Simulation summary

MnFe3C4 in Pmm2, No. 25 by r2SCAN → lowest zone-center optical phonon frequency (negative if imaginary) -389.8 1/cm
IrCo in Pm-3m, No. 221, on the lattice of IrAl by r2SCAN → average nearest-neighbor distance ⟨dNN⟩ 2.592 Å, average Co-site bond length (8 nearest neighbors) 2.592 Å
Hf2Sn3Te10 in P-3m1, No. 164 by rev-vdW-DF2 → volume 31.5 A^3/atom
Na2PdS2 in Cmc2_1, No. 36 by PBEsol → calculated Eg 0.92 eV
WAl5 in R32, No. 155 by r2SCAN+SOC → volume 15.1 A^3/atom
RbCl in Fm-3m, No. 225, on the lattice of KCl by vdW-DF2 → bulk modulus B 38 GPa [measured: unstrained RbCl (NaCl structure, Fm-3m): bulk modulus = 15.58 GPa (ultrasonic)]
Fe8Pt6CoPd in P-1, at 15 GPa by PBEsol → D(E) averaged from about 0.4 eV below to about 0.4 eV above EF 0.917 states/eV per atom, degree of spin polarisation around EF -9.57 %, largest atomic spin magnetic moment 2.772 Bohr magnetons
Ta4SnC2Te in P-6m2, No. 187 by mBEEF → formation energy -0.29 eV per atom